{"formula": "LiTiRhPb", "sg": "F-43m, No. 216", "xc": "RPA@r2SCAN", "energy of formation [eV per atom]": -0.47}
{"formula": "CaAgSeBr", "sg": "R-3m, No. 166", "xc": "SevenNet-0+D3(BJ) (machine-learned potential)", "elastic constant C44 [GPa]": 14.14, "Poisson's ratio (Hill average)": 0.314}
{"formula": "full-Heusler Co₂MnSn", "xc": "r2SCAN", "lowest optical phonon at the zone centre (negative if imaginary) [cm⁻¹]": 209.1}
{"formula": "ScHfN₂", "sg": "R-3m, No. 166", "xc": "r2SCAN", "resistivity times mean free path, ρλ (in the basal plane) [10⁻¹⁶ Ω m²]": 10.53, "resistivity times mean free path, ρλ (along c) [10⁻¹⁶ Ω m²]": 10.26}
{"formula": "InAl₃P₃Sb", "sg": "P3m1, No. 156", "xc": "r2SCAN50", "calculated band gap [eV]": 3.11}
{"formula": "BeZn3S4", "sg": "R3m", "case": "+2.4% uniaxial strain along [1-100]", "xc": "r2SCAN", "lowest optical phonon at the zone centre (negative if imaginary) [cm⁻¹]": 60.35, "mean electronic relative permittivity": 5.295, "long-wavelength refractive index (mean over directions)": 2.301}
{"formula": "ZnLaPtAu", "sg": "R3m, No. 160", "case": "on the lattice of MgLaPtAu", "xc": "r2SCAN", "mean distance to the nearest neighbour [Å]": 2.817, "mean distance from the Zn site to its 6 nearest neighbours [Å]": 2.742}
{"formula": "NbVF₆", "sg": "I4/mmm, No. 139", "case": "+4.5% biaxial strain in the (001) plane", "xc": "r2SCAN", "highest zone-centre vibration of the computed cell [cm⁻¹]": 576.0, "largest spin moment on one atom [μB]": 2.322, "energy relative to the unstrained cell [meV/atom]": 44.48, "mean in-plane stress, positive in tension [GPa]": 8.479}
{"formula": "BaNi₂P₂", "sg": "I4/mmm, No. 139", "xc": "vdW-DF3-opt1", "density of states within about 0.2 eV of the Fermi level [states/eV per atom]": 0.727}
{"formula": "Ca3SrO4", "sg": "Cmmm", "xc": "DD-RSH-CAM", "calculated smallest direct gap [eV]": 6.666}
{"formula": "Zn₃S₂Te", "sg": "I-4m2, No. 119", "case": "+3.6% biaxial strain in the (001) plane", "xc": "LDA", "volume [Å³ per atom]": 21.5}
{"formula": "SrCr₂C₂", "sg": "I4/mmm, No. 139", "xc": "vdW-DF-cx", "density of states within about 0.2 eV of the Fermi level [states/eV per atom]": 0.884, "spin polarisation near the Fermi level [%]": -3.49, "largest spin moment on one atom [μB]": 0.177}
{"formula": "CsLaTe2", "sg": "R3m", "case": "-2.4% uniaxial strain along [11-20]", "xc": "MACE-MPA-0+D3(BJ) (machine-learned potential)", "energy relative to the unstrained cell [meV/atom]": 2.712, "uniaxial stress, positive in tension [GPa]": -0.840}
{"formula": "In₂Al₂P₃As", "sg": "R3m, No. 160", "case": "-1.5% biaxial strain in the (0001) plane", "xc": "HSE06", "lattice constant a [Å]": 3.991, "lattice constant c [Å]": 40.21, "density [g/cm³]": 4.054, "mean distance to the nearest neighbour [Å]": 2.433, "shortest distance from In to its first shell of neighbours [Å]": 2.496, "longest distance from In to its first shell of neighbours [Å]": 2.612}
{"formula": "Pb4Se2STe", "sg": "Cmmm", "xc": "LAK", "energy of formation [eV per atom]": -0.66}
{"formula": "dipalladium silicide", "sg": "Immm, No. 71", "experiment": "Pd2Si (P-62m): band gap = 0 eV (a metal, no gap)", "xc": "PBEsol", "calculated band gap [eV]": 0.00}